Calculations on the (110) surface of Ba2YOsO6 (Fm-3m) (11.8 Å film) with HSE06 hybrid DFT (remark: not the ground state; doubtful: it includes the strain energy of another functional's geometry) yield a specific surface energy of 1.5 J m⁻².
With DFT (PBEsol), we obtain for Al substituting for Ga in Ti2GaC (R3m) (25% Al) a density of states within about 0.4 eV of the Fermi energy of 0.418 states/eV per atom.
With DFT (PBEsol), we obtain for a neutral potassium vacancy defect in K2CdN12 (C2/m, #12) (45-atom simulation cell) a mean outward relaxation of the nearest neighbours around the defect of 0.229 angstrom and a largest host-atom relaxation distance of 0.510 angstrom.
With SevenNet-l3i5 (machine-learned potential), we obtain for TaW2MoP4 (P-6m2, #187) an elastic constant C44 of 132.8 GPa, a polycrystalline Poisson's ratio ν (Hill average) of 0.324, a longitudinal wave speed c_L in a polycrystal of 5.813 km s⁻¹, a v_t (polycrystal) of 2.967 km s⁻¹ and a θ_D from the mean sound velocity of 401.7 K.